| Compound | Symmetry | System | Method | Remark | Result |
|---|---|---|---|---|---|
| Pb2TiVO6 | No. 25 | - | r2SCAN+U | - | calculated band gap 1.84 eV |
| Bi13O20 | No. 195 | - | r2SCAN meta-GGA | without LO-TO splitting | highest zone-center phonon 650 cm⁻¹ |
| AgZn2InTe4 | No. 121 | - | HSE06 hybrid DFT | - | calculated band gap 1.52 eV |
| RaLa2ZnTe5 | No. 140 | temperature: 900, bands: hse06, carriers: electrons, doping: 19 | AMSET without the carriers' screening of phonons (r2SCAN's bands fitted to HSE06's, with spin-orbit coupling) | - | mobility of electrons at 900 K by AMSET 8 cm²/(V s); mobility of electrons at 900 K by AMSET along the second-best axis 11 cm²/(V s); share of polar phonons in the pure crystal's scattering of electrons at 900 K 98 %; rate at which polar phonons scatter electrons in the pure crystal at 900 K 399.9 per ps; mobility with 10¹⁹ electrons per cm³ at 900 K by AMSET 8 cm²/(V s); conductivity with 10¹⁹ electrons per cm³ at 900 K by AMSET 12 S/cm |